- gaseous V(NEtMe)2, name: bis(ethylmethylamido)vanadium: binary-encounter-Bethe (BEB) theory on Hartree-Fock orbitals with an ωB97M-V threshold (remark: not checked against measurements) kiz (Maxwellian, Te = 2 eV) 1e-15 m³/s
- gaseous GeI3, name: triiodogermyl radical: binary-encounter-Bethe (BEB) theory on G0W0 levels//ωB97X-D3(BJ) (remark: not checked against measurements) kiz (Maxwellian, Te = 2 eV) 1.2e-15 m³/s, kiz (Maxwellian, Te = 3 eV) 8.6e-15 m³/s, kiz (Maxwellian, Te = 5 eV) 4.6e-14 m³/s, kiz (Maxwellian, Te = 10 eV) 1.9e-13 m³/s
- gaseous HfCp2Me2, name: bis(cyclopentadienyl)dimethylhafnium: binary-encounter-Bethe (BEB) theory on G0W0 levels//ωB97X-D3(BJ) (remark: not checked against measurements) kiz (Maxwellian, Te = 2 eV) 1.6e-15 m³/s, kiz (Maxwellian, Te = 3 eV) 1.1e-14 m³/s, kiz (Maxwellian, Te = 5 eV) 5.9e-14 m³/s, kiz (Maxwellian, Te = 10 eV) 2.8e-13 m³/s
- gaseous RhS, name: rhodium monosulfide: binary-encounter-Bethe (BEB) theory on G0W0 levels//ωB97X-D3(BJ) (remark: not checked against measurements) kiz (Maxwellian, Te = 2 eV) 9e-16 m³/s, kiz (Maxwellian, Te = 3 eV) 5.4e-15 m³/s, kiz (Maxwellian, Te = 5 eV) 2.6e-14 m³/s, kiz (Maxwellian, Te = 10 eV) 1e-13 m³/s
- gaseous SiCl2(py), name: dichloro(pyridine)silicon: binary-encounter-Bethe (BEB) theory on G0W0 levels//ωB97X-D3(BJ) (remark: not checked against measurements) kiz (Maxwellian, Te = 2 eV) 9.7e-16 m³/s, kiz (Maxwellian, Te = 3 eV) 6.6e-15 m³/s, kiz (Maxwellian, Te = 5 eV) 3.8e-14 m³/s, kiz (Maxwellian, Te = 10 eV) 1.8e-13 m³/s
- gaseous RuCpCl, name: chloro(cyclopentadienyl)ruthenium: binary-encounter-Bethe (BEB) theory on G0W0 levels//ωB97X-D3(BJ) (remark: not checked against measurements) kiz (Maxwellian, Te = 2 eV) 1.1e-15 m³/s, kiz (Maxwellian, Te = 3 eV) 7.1e-15 m³/s, kiz (Maxwellian, Te = 5 eV) 3.8e-14 m³/s, kiz (Maxwellian, Te = 10 eV) 1.7e-13 m³/s
- gaseous MoMe(CO)2, name: dicarbonyl(methyl)molybdenum: binary-encounter-Bethe (BEB) theory on G0W0 levels//ωB97X-D3(BJ) (remark: not checked against measurements) kiz (Maxwellian, Te = 2 eV) 1.1e-15 m³/s, kiz (Maxwellian, Te = 3 eV) 6.1e-15 m³/s, kiz (Maxwellian, Te = 5 eV) 3e-14 m³/s, kiz (Maxwellian, Te = 10 eV) 1.3e-13 m³/s
- gaseous TePhCl, name: chloro(phenyl)tellurium: binary-encounter-Bethe (BEB) theory on G0W0 levels//ωB97X-D3(BJ) (remark: not checked against measurements) kiz (Maxwellian, Te = 2 eV) 1.1e-15 m³/s, kiz (Maxwellian, Te = 3 eV) 7.3e-15 m³/s, kiz (Maxwellian, Te = 5 eV) 4e-14 m³/s, kiz (Maxwellian, Te = 10 eV) 1.8e-13 m³/s
- gaseous HfF3(NH3), name: amminetrifluorohafnium: binary-encounter-Bethe (BEB) theory on G0W0 levels//ωB97X-D3(BJ) (remark: not checked against measurements) kiz (Maxwellian, Te = 2 eV) 6.4e-16 m³/s, kiz (Maxwellian, Te = 3 eV) 3.1e-15 m³/s, kiz (Maxwellian, Te = 5 eV) 1.5e-14 m³/s, kiz (Maxwellian, Te = 10 eV) 7e-14 m³/s
- gaseous GaH(OH), name: hydrido(hydroxo)gallium: binary-encounter-Bethe (BEB) theory on G0W0 levels//ωB97X-D3(BJ) (remark: not checked against measurements) kiz (Maxwellian, Te = 2 eV) 2.5e-16 m³/s, kiz (Maxwellian, Te = 3 eV) 1.6e-15 m³/s, kiz (Maxwellian, Te = 5 eV) 9e-15 m³/s, kiz (Maxwellian, Te = 10 eV) 4.2e-14 m³/s
- gaseous NbF5(NMe3), name: pentafluoro(trimethylamine)niobium: binary-encounter-Bethe (BEB) theory on Hartree-Fock orbitals with an ωB97M-V threshold (remark: not checked against measurements) kiz (Maxwellian, Te = 2 eV) 7.5e-17 m³/s, kiz (Maxwellian, Te = 3 eV) 9.6e-16 m³/s, kiz (Maxwellian, Te = 5 eV) 9.8e-15 m³/s, kiz (Maxwellian, Te = 10 eV) 7.5e-14 m³/s
- gaseous B(SH), name: (sulfanyl)boron: binary-encounter-Bethe (BEB) theory on G0W0 levels//ωB97X-D3(BJ) (remark: not checked against measurements) kiz (Maxwellian, Te = 2 eV) 2.7e-16 m³/s, kiz (Maxwellian, Te = 3 eV) 1.9e-15 m³/s, kiz (Maxwellian, Te = 5 eV) 1.1e-14 m³/s, kiz (Maxwellian, Te = 10 eV) 5.1e-14 m³/s
- gaseous CHBr2, name: dibromomethyl radical: binary-encounter-Bethe (BEB) theory on G0W0 levels//ωB97X-D3(BJ) (remark: not checked against measurements) kiz (Maxwellian, Te = 2 eV) 3.9e-16 m³/s, kiz (Maxwellian, Te = 3 eV) 3e-15 m³/s, kiz (Maxwellian, Te = 5 eV) 1.8e-14 m³/s, kiz (Maxwellian, Te = 10 eV) 8.6e-14 m³/s
- gaseous CHF=CH, name: 2-fluorovinyl radical: binary-encounter-Bethe (BEB) theory on G0W0 levels//ωB97X-D3(BJ) (remark: not checked against measurements) kiz (Maxwellian, Te = 2 eV) 8.9e-17 m³/s, kiz (Maxwellian, Te = 3 eV) 8e-16 m³/s, kiz (Maxwellian, Te = 5 eV) 5.7e-15 m³/s, kiz (Maxwellian, Te = 10 eV) 3.3e-14 m³/s
- gaseous Cu(OMe), name: methoxocopper: binary-encounter-Bethe (BEB) theory on G0W0 levels//ωB97X-D3(BJ) (remark: not checked against measurements) kiz (Maxwellian, Te = 2 eV) 3.5e-16 m³/s, kiz (Maxwellian, Te = 3 eV) 2.4e-15 m³/s, kiz (Maxwellian, Te = 5 eV) 1.3e-14 m³/s, kiz (Maxwellian, Te = 10 eV) 6.3e-14 m³/s
- gaseous VCl3(NMe2), name: trichloro(dimethylamido)vanadium: binary-encounter-Bethe (BEB) theory on G0W0 levels//ωB97X-D3(BJ) (remark: not checked against measurements) kiz (Maxwellian, Te = 2 eV) 4.5e-16 m³/s, kiz (Maxwellian, Te = 3 eV) 4.1e-15 m³/s, kiz (Maxwellian, Te = 5 eV) 2.8e-14 m³/s, kiz (Maxwellian, Te = 10 eV) 1.5e-13 m³/s